Simulation summary

Crystal & Symmetry & Method & Result \\
\hline
Fr2RbCoF6 & Immm & r2SCAN+U & distance between the nearest cobalt and fluorine atoms 1.92 Å; distance between the nearest rubidium and fluorine atoms 2.70 Å; distance between the nearest francium and fluorine atoms 3.28 Å \\
Nb4AuIn & Cmmm & DFT (r2SCAN) & distance between the nearest gold and indium atoms 2.84 Å; Nb–Nb nearest-neighbor distance 2.84 Å \\
Ba4Zn6F19 & I23 & DFT (r2SCAN) & distance between the nearest zinc and fluorine atoms 2.04 Å; distance between the nearest barium and fluorine atoms 2.72 Å \\
TaV2Pt & Ama2 & DFT (r2SCAN) & V–V nearest-neighbor distance 2.46 Å; distance between the nearest tantalum and vanadium atoms 2.47 Å; distance between the nearest vanadium and platinum atoms 2.72 Å \\
Cu6MgOF11 & P1 & r2SCAN+U & distance between the nearest copper and fluorine atoms 1.86 Å; distance between the nearest copper and oxygen atoms 1.91 Å; distance between the nearest magnesium and fluorine atoms 1.93 Å \\
Rb2CuCdF6 & Cmmm & r2SCAN+U & distance between the nearest copper and fluorine atoms 1.90 Å; distance between the nearest cadmium and fluorine atoms 2.18 Å; distance between the nearest rubidium and fluorine atoms 2.97 Å \\
Ca2Rh3PdGe4 & P-4m2 & DFT (r2SCAN) & distance between the nearest rhodium and germanium atoms 2.43 Å; distance between the nearest palladium and germanium atoms 2.50 Å; distance between the nearest calcium and rhodium atoms 3.21 Å \\
BaPd2SnSb & P4/nmm & DFT (r2SCAN) & distance between the nearest palladium and tin atoms 2.70 Å; distance between the nearest palladium and antimony atoms 2.75 Å; distance between the nearest barium and antimony atoms 3.56 Å \\